At the LDA (VWN) level, As substituting for Se (site 2 of 5) in Mo4S3Se5 (Pm) (20% As) shows a computed energy gap between occupied and unoccupied states of 0.000 eV.

According to HSE06, substitutional N on the O site (N_O) (3-fold site) in Cs2PbO3 (No. 63) (16.7% N) has a computed energy gap between occupied and unoccupied states of 1.993 eV, a cell spin magnetic moment of 1 μB and a largest atomic spin magnetic moment of 0.616 μB.

At the HSE06 level, Ga substituting for Pb in PbSbO2Cl (Cmcm) (1 in 6) shows a computed energy gap between occupied and unoccupied states of 1.651 eV, a cell spin magnetic moment of 1 μB and a largest atomic spin magnetic moment of 0.200 μB.

At the PBE0 level, N substituting for O in antifluorite K2O (Fm-3m) (1 in 8) shows a computed energy gap between occupied and unoccupied states of 2.384 eV, a cell spin magnetic moment of 1 μB and a largest atomic spin magnetic moment of 0.587 μB.

According to PBE+D3(BJ), a neutral Sn-on-S antisite defect (Sn_S) in ordered SnS0.5Se1.5 (No. 6) (24-atom cell) has a computed energy gap between occupied and unoccupied states of 0.000 eV.

At the PBEsol level, Ga2InSb3 (No. 156) shows a computed energy gap between occupied and unoccupied states of 0.000 eV.

At the MS2 level, substitutional Si (Si_C) in a sheet of C (1 in 32) shows a computed energy gap between occupied and unoccupied states of 0.169 eV.

At the HSE06 level, substitutional Al on the Co site (Al_Co) in rutile CoF2 (under -1.6% of biaxial strain in the (001) plane, 1 in 8) shows a computed energy gap between occupied and unoccupied states of 0.484 eV, a cell spin magnetic moment of 20 μB and a largest atomic spin magnetic moment of 2.647 μB.

At the mBJ level, a neutral Ca vacancy (V_Ca) in Ca3Ag3AsP2 (No. 143) (27-atom cell) (remark: doubtful) shows a computed energy gap between occupied and unoccupied states of 0.000 eV.

At the PBEsol level, substitutional N on the As site (N_As) (site 1 of 5) in ordered In0.8Ga0.2As (No. 8) (1 in 15) shows a computed energy gap between occupied and unoccupied states of 0.000 eV.

At the optB86b-vdW level, a neutral Ge vacancy (site 5 of 6) in SnGe3 (P3m1) (32-atom cell) shows a computed energy gap between occupied and unoccupied states of 0.000 eV.

According to rSCAN, substitutional Sn on the Al site (Sn_Al) (site 1 of 2) in In4Al2As5Sb (No. 1) (1 in 4) has a computed energy gap between occupied and unoccupied states of 0.000 eV.